1. free-standing wurtzite (P6_3mc) ZnO(0001) slab with 6 cation layers, adsorbate-free: r2SCAN on r2SCAN+rVV10 geometries (remark: not checked against measurements; the relaxation didn't fully converge; unsure, as the film's gap is nearly or fully closed in r2SCAN+rVV10; it may have no barrier to the lower form; only metastable) electron potential energy in vacuum outside the positive polar surface minus that outside the negative one -3.90 eV